Calculated properties

| formula | symmetry | case | theory | remark | result |
|---|---|---|---|---|---|
| Ca2Ga0.5Al1.5O5 | Ima2 | random-alloy phase | r²SCAN | - | average Ga–O nearest-neighbor distance 1.93 Å; average Al–O nearest-neighbor distance 1.88 Å |
| Cd0.743Zn0.257Te | F-43m | random alloy | r2SCAN+rVV10 | - | average Cd–Te nearest-neighbor distance 2.82 Å; average Zn–Te nearest-neighbor distance 2.66 Å |
| CaSrO (Ca content 89.2%) | Fm-3m | random-alloy phase | r²SCAN | - | average Ca–O nearest-neighbor distance 2.41 Å; average Sr–O nearest-neighbor distance 2.49 Å |
| Au0.746Ag0.254 | Fm-3m | random-alloy phase | r²SCAN | - | average NN distance d(Au–Au) 2.91 Å; average Au–Ag nearest-neighbor distance 2.91 Å; average NN distance d(Ag–Ag) 2.91 Å |
| Fe0.25Co0.75Sn2 | I4/mcm | random-alloy phase | r²SCAN | - | average NN distance d(Fe–Fe) 2.51 Å; average Fe–Co nearest-neighbor distance 2.61 Å; average Fe–Sn nearest-neighbor distance 2.79 Å; average NN distance d(Co–Co) 2.78 Å; average Co–Sn nearest-neighbor distance 2.74 Å |
| Gd2SnRuO7 | Fd-3m | random-alloy phase | r²SCAN | - | average Sn–O nearest-neighbor distance 2.06 Å; average Ru–O nearest-neighbor distance 2.01 Å |
| In0.75Dy0.25TaO4 | P2/c | random-alloy phase | r²SCAN | - | average In–O nearest-neighbor distance 2.18 Å; average Dy–O nearest-neighbor distance 2.26 Å |
| Ba2Ir0.267Sn0.733O4 | I4/mmm | random alloy | r²SCAN | - | average Ir–O nearest-neighbor distance 2.04 Å; average Sn–O nearest-neighbor distance 2.07 Å |
| GaN0.964As0.036 | F-43m | random-alloy phase | r²SCAN | - | average Ga–N nearest-neighbor distance 1.96 Å; average Ga–As nearest-neighbor distance 2.26 Å |
| CdSn0.35Si0.65As2 | I-42d | random-alloy phase | r2SCAN+rVV10 | - | average Sn–As nearest-neighbor distance 2.59 Å; average Si–As nearest-neighbor distance 2.37 Å |
| CaGeSn (Sn content 50%) | Cmcm | random-alloy phase | r²SCAN | - | average NN distance d(Ge–Ge) 2.62 Å; average Ge–Sn nearest-neighbor distance 2.76 Å; average NN distance d(Sn–Sn) 2.89 Å |
| CaMo0.5Se0.5O4 | I4_1/a | random-alloy phase | r²SCAN | - | average Mo–O nearest-neighbor distance 1.77 Å; average Se–O nearest-neighbor distance 1.65 Å |
| SrIn1.75Y0.25O4 | Pnma | random alloy | r²SCAN | - | average In–O nearest-neighbor distance 2.21 Å; average Y–O nearest-neighbor distance 2.27 Å |
| Sr0.969Cr0.031O | Fm-3m | random alloy | r²SCAN | - | average Sr–O nearest-neighbor distance 2.58 Å; average Cr–O nearest-neighbor distance 2.44 Å |
| Sr(Ru0.25As0.75)2O6 | P-31m | random-alloy phase | r²SCAN | - | average Ru–O nearest-neighbor distance 1.94 Å; average As–O nearest-neighbor distance 1.84 Å |
| Ir0.5Ti0.5O2 | P4_2/mnm | random-alloy phase | r²SCAN | Its Ir was calculated without spin, though such an ion may have a moment. In our three tests the state with spin was the lower, so these values may be a wrong state's | average Ir–O nearest-neighbor distance 1.98 Å; average Ti–O nearest-neighbor distance 1.96 Å |
| Ti0.625Zr0.375O2 | Pbca | random alloy | r²SCAN | - | average Ti–O nearest-neighbor distance 1.98 Å; average Zr–O nearest-neighbor distance 2.09 Å |
| FeRhO3 | R-3c | random-alloy phase | r2SCAN+U | - | average Fe–O nearest-neighbor distance 2.04 Å; average Rh–O nearest-neighbor distance 2.05 Å |
| Ga0.733Au0.267Sb | F-43m | random-alloy phase | r2SCAN+rVV10 | Its Au was calculated without spin, though such an ion may have a moment. In our three tests the state with spin was the lower, so these values may be a wrong state's | average Ga–Sb nearest-neighbor distance 2.64 Å; average Au–Sb nearest-neighbor distance 2.66 Å |
| Lu2Ru1.75Sn0.25O7 | Fd-3m | random-alloy phase | r²SCAN | - | average Ru–O nearest-neighbor distance 1.99 Å; average Sn–O nearest-neighbor distance 2.04 Å |
| LuNb0.9Ta0.1O4 | C2/c | random-alloy phase | r²SCAN | - | average Nb–O nearest-neighbor distance 1.89 Å; average Ta–O nearest-neighbor distance 1.89 Å |
| BPAs (As content 63.1%) | F-43m | random-alloy phase | r²SCAN | - | average B–P nearest-neighbor distance 1.98 Å; average B–As nearest-neighbor distance 2.06 Å |
| La2Sn0.2Zr1.8O7 | Fd-3m | random alloy | r²SCAN | - | average Sn–O nearest-neighbor distance 2.08 Å; average Zr–O nearest-neighbor distance 2.11 Å |
| Ge0.933Pt0.067Te | R3m | random-alloy phase | r2SCAN+rVV10 | - | average Ge–Te nearest-neighbor distance 3.00 Å; average Pt–Te nearest-neighbor distance 2.83 Å |